We ran SG4 on orthorhombic Ru<sub>2</sub>CoTi<sub>3</sub>Si<sub>3</sub> in Amm2 (remark: doubtful: the cell and its end members may not have kept one structure) and found that its formation energy referenced to the P-62m phases of TiCoSi and TiRuSi is 7.795 meV per atom. When Ti3Co2RuSi3 in Amm2 is calculated with SG4 (remark: doubtful: the cell and its end members may not have kept one structure), the formation energy referenced to the P-62m phases of TiCoSi and TiRuSi is 6.434 meV per atom.